| Crystal | Symmetry | Case | Method | Remark | Result |
|---|---|---|---|---|---|
| Sr3AsSb | Pmmn | S substituting for As, 1 in 6 | PBEsol | doubtful: the moment doesn't fit the electron count, so bands are partly filled on this k-mesh | net μ_spin per cell 0.781 Bohr magnetons; highest spin magnetic moment among all atomic sites 0.029 Bohr magnetons |
| BaCuSe2 | - | (001) film, about 9 Å thick (on the ordered crystal's own axes), with S for the outermost Se | HSE06 | - | work function 5.04 eV |
| Rb2PuO2Cl4 | C2/m | N(O) center, x_N = 25% | mTASK | - | net μ_spin per cell 4.997 Bohr magnetons; highest spin magnetic moment among all atomic sites 3.539 Bohr magnetons |
| Sr2Pd4As3 | I-4m2 | (100) surface, 8.5 Å film | PET-OMAD-S (machine-learned potential) | - | surface energy γ 1.02 J/m^2 |